Calculated properties

DFT-r2SCAN gives Sc2Pd2Ag (P4/mbm) a mean Bader basin volume (Sc) of 11.0 Å³, a mean Bader basin volume (Pd) of 23.4 Å³ and a mean Bader basin volume (Ag) of 23.2 Å³.
DFT-r2SCAN predicts that Zn2Ti2SnO7 (Cmcm) has a bulk over shear modulus of 2.05, a longitudinal sound speed of 4.84 km/s, a transverse sound speed of 2.63 km/s, a mean sound speed of 2.93 km/s, a Debye temperature of 366 K and a minimum lattice thermal conductivity of 0.99 W/(m K).
DFT-r2SCAN gives Au3Cd (I4/mmm) a states at Fermi level with spin-orbit coupling of 0.25 per eV per atom.
r²SCAN+rVV10 predicts that Fr2NaInCl6 (Fm-3m) has a nearest neighbours (In–Cl) of 2.52 Å, a nearest neighbours (Na–Cl) of 2.74 Å and a nearest neighbours (Fr–Cl) of 3.73 Å.
r²SCAN shifted to the HSE06 gap gives CuVF6 (I4/mmm) a refractive index at long wavelengths of 1.54, an electronic permittivity of 2.38, a refractive index at 589 nm of 1.56, a birefringence at long wavelengths of 0.051, a birefringence at 589 nm of 0.050 and a Abbe number of 35.
DFT-r2SCAN predicts that ordered Ga0.75Al0.25N (Pm) has a distance to the next valence band of 0.01 eV.
r²SCAN shifted to the HSE06 gap predicts that RbBeH3 (P21/c) has a refractive index at 589 nm (along c) of 1.60, a refractive index at 589 nm (perpendicular to the bc plane) of 1.61 and a refractive index at 589 nm (along b) of 1.61.
DFT-HSE06 gives AgPt(SO4)2 (C2/m) a theoretical least direct gap of 2.68 eV.
DFT-r2SCAN gives Sc4NiAl12 (Im-3m) a states at the Fermi level of 0.29 per eV per atom.
DFT-r2SCAN predicts that K2Pd(SeO4)2 (P-1) has a mean electron mass of 6.20 m_e.
r²SCAN+U gives KCu(CO3)F (Pmc21) a largest spin moment within a sphere of 0.72 μB and a best other order less best altermagnet of -36 meV per magnetic atom.
DFT-r2SCAN predicts that SrAg2In (P63/mmc) has a volume of 26.1 Å³/atom.
DFT-r2SCAN gives Ba6Ag3Ge5 (Cm) a mean Bader basin volume (Ba) of 30.0 Å³, a mean Bader basin volume (Ag) of 27.4 Å³ and a mean Bader basin volume (Ge) of 33.7 Å³.
DFT-r2SCAN gives Na4Zr3S8 (R-3m) an electron density of states mass of 1.7 m_e, an effective density of conduction states at 300 K of 5.5e+19 per cm³, a distance to the next conduction band of 0.00 eV, a hole mass of 1.4 m_e, a hole density of states mass of 3.8 m_e and an effective density of valence states at 300 K of 1.9e+20 per cm³.
DFT-r2SCAN predicts that MgCd2PuO6 (R3) has a site moments (Pu) of 2.08 μB.
DFT-r2SCAN gives Nb4MnRu3 (P4/mmm) a mean Bader basin volume (Nb) of 13.5 Å³, a mean Bader basin volume (Mn) of 13.9 Å³ and a mean Bader basin volume (Ru) of 18.4 Å³.
DFT-r2SCAN predicts that TaNb2Ru3 (Pmma) has a states at the Fermi level of 0.34 per eV per atom.
DFT-r2SCAN predicts that YPtZn2Al (Imm2) has a resistivity times mean free path along worst axis of 12.8 ×10⁻¹⁶ Ω m².
r²SCAN+rVV10 predicts that PdGeTe3 (C2/m) has a bulk modulus of 25 GPa.
DFT-r2SCAN gives Pd6Au3Zn (P21/m) a theoretical band gap of 0.00 eV.
DFT-r2SCAN predicts that Dy7Co4InGe12 (P4/m) has an interband ε2 (0.5 eV) of 44, an interband ε2 (0.75 eV) of 28, an interband ε2 (1 eV) of 27, an interband ε2 (1.25 eV) of 23, an interband ε2 (1.5 eV) of 25 and an interband ε2 (2 eV) of 21.
DFT-r2SCAN predicts that ε-Fe2N-type W2C has a states at the Fermi level of 0.54 per eV per atom.
r²SCAN+rVV10 gives Ga3AsTe3 (Cm) a band centre from the Fermi level (filled shells, As 4p) of -3.98 eV, an electrons per atom (filled shells, Te 5s) of 1.7, a band centre from the Fermi level (filled shells, Te 5s) of -11.63 eV, an electrons per atom (filled shells, Te 5p) of 4.2 and a band centre from the Fermi level (filled shells, Te 5p) of -3.25 eV.
r²SCAN+U gives AgMn(PO4)2 (C2/m) a mean spins with what they induce (Ag) of 1 μB and a mean spins with what they induce (Mn) of 3 μB.